Calculated properties

An In atom (with a share of the trapped electrons; neighbours O at 2.12, 2.17, 2.20 and 2.57 Å; nearest metal Ga at 2.95 Å; 1.68 Å from the defect) at an O vacancy (charge 0; the missing O was bonded to 1 In, 1 Ga and 1 Zn; nearest metals In at 1.7 Å, Ga at 1.7 Å, Zn at 2.4 Å, Ga at 3.0 Å and Zn at 3.7 Å) in InGaZnO$_{4}$ (amorphous, low density, 4.75 g/cm³) was studied in r2SCAN ΔSCF (remark: not checked against measurements; a learned potential made the glass), where its ΔBE(In 3d) relative to the In mean in the defect-free film equals -0.08 eV.
An O atom (bonded to 3 In at 2.06 to 2.20 Å) in amorphous phase of In-Ga-Zn-O with 2:1:1 cation stoichiometry (defect-free, quenched sample 5) was studied in r2SCAN with semicore states (remark: such values missed their lab check; a learned potential made the glass), where its electric quadrupole coupling constant C_Q of the O-17 nucleus equals 3.66 MHz.
An N atom (bonded to 2 C and Zr; one of 2 alike) of intact adsorbed Zr(NMe2)4 on hydroxylated m-HfO$_{2}$($\bar{1}$11) with terminal and bridging OH coverages of 2.3 and 2.3 nm⁻² (coverage 0.76 per nm²) was studied in PBEsol ΔSCF on r2SCAN+rVV10 geometries (remark: its lab check passed, but had no case like this; at best metastable, as a reacted form is lower), where its N 1s BE (vs. E$_{vac}$ of the adsorbate-free surface, one-point calibration to experiment) equals 402.85 eV.
An O atom (neighbours Ga at 1.85 Å (which has 4 O), Ga at 1.89 Å (5 O), Ga at 2.04 Å (5 O); 2.37 Å from the defect) at an O vacancy (charge +2; the missing O was bonded to 3 Ga; nearest metals Ga at 2.1 Å, Ga at 2.1 Å, Ga at 2.3 Å, Ga at 2.7 Å and Ga at 3.1 Å) in non-crystalline Ga$_{2}$O$_{3}$ was studied in DFT (r2SCAN) (remark: not checked against measurements; a learned potential made the glass; without the cell's charged background, about 0.2 eV higher per unit of positive charge; with the core hole its sign may differ), where its initial-state contribution to the O 1s binding energy shift from the average over O atoms in the defect-free film equals 0.23 eV and its defect-induced initial-state shift in the O 1s binding energy of the same atom equals 0.95 eV.
Within B2GP-PLYP-D3(BJ)//ωB97X-D3(BJ), the gas-phase ion-pair formation e⁻ + AlEt2Cl → AlEt2⁺ + Cl⁻ + e⁻ (remark: not checked against measurements) is found to have a thermochemical reaction threshold ΔE(0 K) of 7.70 eV.
the gas-phase complex formed between ScCl$_{3}$ and (CH$_{3}$)$_{3}$CNH$_{2}$ before protolysis releases HCl and leaves Sc((CH$_{3}$)$_{3}$CNH)Cl$_{2}$ (singlet) was studied in ωB97X-D3(BJ), where its S$_{rel}$ (298 K, 1 bar, separated reactants as zero) equals -162.1 J/(mol K) and its Hirshfeld group charge Q of the atoms originating from the first reactant equals -0.35 e.
Within LAK on r2SCAN geometries, an O atom (bonded to 2 Ga and 1 Zn; 2.66 Å from the defect) at interstitial H (charge -1; as H on metal; nearest metals Ga at 1.5 Å, Zn at 1.7 Å, Ga at 2.9 Å, Ga at 3.3 Å and Ga at 3.4 Å) in amorphous phase of In-Ga-Zn-O with 1:4:1 cation stoichiometry (remark: such values missed their lab check; a learned potential made the glass; usually not the lowest form at this charge) is found to have an electric quadrupole coupling constant C_Q of the O-17 nucleus of 4.27 MHz.
Within ωB97M-V//ωB97X-D3(BJ), the gas-phase dissociation GeMeF2⁻ → GeF2⁻ + CH3 (remark: not checked against measurements) is found to have an energy change on dissociation at 0 K of 2.76 eV.
InCl3 adsorbed on β-Si3N4(0001) with 6.0 NH2 and 6.0 NH per nm² (coverage 0.67 per nm², intact) was studied in ωB97M-V//r2SCAN+rVV10 (remark: not checked against measurements; counts from the monomer, though the vapour can be largely dimers), where its energy of adsorption, negative when adsorption is favorable equals -2.01 eV.
gaseous Hf(MeCp)(OtBu)3 was studied in PBE0-D3(BJ), where its shortest Hf-C bond in the coordination sphere of the central atom equals 2.524 angstrom, its longest Hf-C bond length, centre to ligand equals 2.556 angstrom, its shortest Hf-O bond in the coordination sphere of the central atom equals 1.917 angstrom, its longest Hf-O bond length, centre to ligand equals 1.934 angstrom, its IAO net atomic charge on the central hafnium atom equals 1.47 e and its QTAIM atomic charge q(Hf) at the central atom equals 2.56 e.
Within TASK on r2SCAN+rVV10 geometries, V-doped 2H-WS$_{2}$ (P63/mmc, 12.5% of W sites substituted, 2.3×10²¹ cm⁻³) (bulk layered crystal, periodic array of neutral dopants, at the undoped r2SCAN+rVV10 lattice, no spin-orbit coupling) (remark: not checked against measurements) is found to have an E$_{V}$ − E$_{F}$ (undoped host with the same number of holes in jellium) of 0.757 eV.
Within transition-state theory on r2SCAN+rVV10, the reaction [C2H3O2]* + WCl5 → Cl* + [C2H3O2]WCl4* at a full inhibitor layer of acetic acid (bound by AcOH → C2H3O2* + ½ H2; 7.4 per nm²), less one molecule per cell, on bare W(110) (1.48 nm² cell, gas at 10 Pa) (remark: not checked against measurements; a structure isn't fully relaxed; an upper limit; each molecule is taken to wait as the bound ion; from a constrained structure, not a true saddle; the adsorbed precursor is ionized, so this holds only at about one per cell; the final products' energy is unknown; the true top may be higher; with estimated vibrations) is found to have a common logarithm of the net per-site reaction rate in s⁻¹ at 250 °C, competition from other reactions ignored of -8.9, a common logarithm of the net per-site reaction rate in s⁻¹ at 400 °C, competition from other reactions ignored of -6.8 and a common logarithm of the net per-site reaction rate in s⁻¹ at 550 °C, competition from other reactions ignored of -5.6.